DFT results

gas-phase reaction [SbF3]2 → 2 SbF3 by a collision-limit estimate on r2SCAN-D4//PBE0-D3(BJ) (remark: not checked against measurements; the dimer is a loose pair) => upper-bound log10 k(p→∞) at 200 °C, with k in s⁻¹ 12.4
bare monoclinic HfO2(-111), intact adsorbed Hf(NMe2)4, coverage 0.76 per nm² by r2SCAN on r2SCAN+rVV10 geometries => ΔVL on adsorption with respect to the adsorbate-free substrate -0.53 eV
the aqueous oxidation of the Si-Ge bond of SiH3-GeH3 (a cluster model of SiGe) by peracetic acid, 3 further explicit waters, etchant at 1 mol/L, one-step oxidation by r2SCAN-D4/SMD//B3LYP-D4 (remark: this method missed its lab check; ωB97M-V's barriers for Ge and SiGe are far above those from measured etch rates) => ΔG‡(25 °C, largest rise from reactants or any earlier minimum) 73.4 kJ mol⁻¹, log10 of the per-bond transition state theory rate in s⁻¹ at 25 °C in 1 M etchant -0.1
a-SiCN:H (39 at.% H, Si$_{36}$N$_{22}$C$_{28}$H$_{54}$), reaction Si-H + H2O → Si-OH + H2 of one molecule with one Si-H bond, at one 1.48 Å bond picked for a low product, with the attacked Si bonded to 2 H, 1 N and 1 C, and the leaving H to 1 Si by r2SCAN on r2SCAN+rVV10 geometries (remark: barely checked against measurements; the glass is a bond-switching model; probably about 0.2 eV too low, to judge by coupled cluster on molecules) => E(TS) − E(free molecule) − E(empty glass) 1.42 eV, activation energy relative to the molecule's lowest-energy state next to the bond 1.67 eV
gaseous MoCp2Me2, name: bis(cyclopentadienyl)dimethylmolybdenum by r2SCAN-D4//ωB97X-D3(BJ) (remark: not checked against measurements) => vertical ionization energy 5.97 eV, adiabatic ionization energy (AIE) 5.73 eV, adiabatic electron affinity (AEA) 0.24 eV, VDE (anion) 0.94 eV
amorphous InGaZnO4 (cooled at 270 K/ps), In atom (neighbours O at 2.05, 2.09, 2.11, 2.13 and 2.16 Å; nearest metal Zn at 3.07 Å; 2.3 Å from the defect) at an O vacancy (charge +2; the missing O was bonded to 3 In and 1 Ga; nearest metals In at 2.2 Å, In at 2.3 Å, Ga at 2.3 Å, In at 2.7 Å and In at 3.4 Å) by r²SCAN (remark: not checked against measurements; a learned potential made the glass; the structure isn't a minimum in HSE06; without the cell's charged background, about 0.2 eV higher per unit of positive charge; with the core hole its sign may differ) => initial-state In 1s core-level binding energy shift relative to the In average in the defect-free film 0.14 eV, In 1s binding energy shift in the initial-state approximation, relative to the same atom without the defect 0.60 eV
polar orthorhombic (Pca21) ZrO2 with Al on 3.12% of the cation sites, Y on 3.12% of the cation sites and compensating vacancies on 1.56% of the O sites, stress-free, one quasi-random Zr30AlYO63 cell, lowest unconstrained path found for polarization reversal in 32 formula units by r²SCAN (remark: not checked against measurements) => energy barrier for polarization reversal 14.8 meV per formula unit
clean (0001) face of Al$_2$O$_3$ in the alpha phase, Al atom (in CH3Al; bonded to C, and to 3 O of the surface) of reacted AlMe3 (split into CH3Al (on O) and 2 × CH3 (on Al)), coverage = 0.73/nm2 by HSE06 ΔSCF on r2SCAN+rVV10 geometries (remark: its lab check passed, but had no case like this; other products may be lower) => Al 2p3/2 CLS relative to the substrate component 0.23 eV